First-principles data

Mg2SnSe4 (I-42m) | DFT-r2SCAN | mean electron effective mass 0.30 electron masses
tetragonal KCsLiVTe4 (I-4) | DFT-r2SCAN | mean electron effective mass 1.35 electron masses